With r2SCAN+rVV10, we obtain for the TiN/o-Hf0.5Zr0.5O2/TiN stack in short circuit ((001)-oriented Pca2_1 film, Ti-terminated (111) electrodes) (thickness 8 cation planes, ordered alloy, rock-salt TiN strained to the film's in-plane lattice, abrupt single-domain, P relative to the cubic fluorite reference, Nb in place of the metal of the top interface's first electrode plane, P oriented toward the top interface) (remark: not checked against measurements) a zero-field surface-normal polarization of the local structure at mid-thickness (cubic fluorite taken as P = 0) of 61.7 μC cm⁻², an electric displacement at the centre of the film of 63.8 μC cm⁻², an out-of-plane strain at the film center relative to bulk with the same in-plane lattice parameters of -0.3 % and a bulk value of the average out-of-plane cation–anion polar shift of 0.29 Å.
Calculations on the Pt(111)/w-AlN(0001)/Pt(111) capacitor in short circuit (8 cation planes thick, fcc Pt strained to fit the film, abrupt single-domain model, with 1/3 H added for each outermost cation at its top interface, polarized away from the top interface) with r2SCAN+rVV10 (remark: not checked against measurements; an electrode reconstructed) yield a zero-field P_z of the mid-film structure (layered hexagonal reference) of 135.6 μC cm⁻², an electric displacement at the centre of the film of 135.9 μC cm⁻² and an out-of-plane strain at the film center relative to bulk with the same in-plane lattice parameters of 0.0 %.
With r2SCAN+rVV10, we obtain for an MFM capacitor at V = 0 (film: Pca21 ZrO2 (001), both electrodes: Mo (110)) (8 cation planes thick, bcc Mo strained to fit the film, abrupt single-domain model, polarization counted from cubic fluorite, with 1/2 O removed for each outermost cation at its top interface, polarized toward the top interface) (remark: not checked against measurements) a zero-field surface-normal polarization of the local structure at mid-thickness (cubic fluorite taken as P = 0) of 50.1 μC cm⁻², an electric displacement at the centre of the film of 49.2 μC cm⁻², an out-of-plane strain at the film center relative to bulk with the same in-plane lattice parameters of 0.0 % and a bulk value of the average out-of-plane cation–anion polar shift of 0.29 Å.
Calculations on a shorted capacitor of polar (Pca21) Hf0.5Zr0.5O2 (111) between Pt(111) electrodes (6 cation planes thick, ordered alloy, fcc Pt strained to fit the film, abrupt single-domain model, polarization counted from cubic fluorite, with 1/2 O removed for each outermost cation at its top interface, polarized away from the top interface) with r2SCAN+rVV10 (remark: not checked against measurements) yield a zero-field surface-normal polarization of the local structure at mid-thickness (cubic fluorite taken as P = 0) of 33.2 μC cm⁻², an electric displacement at the centre of the film of 33.9 μC cm⁻², an out-of-plane strain at the film center relative to bulk with the same in-plane lattice parameters of -0.1 % and a bulk value of the average out-of-plane cation–anion polar shift of 0.17 Å.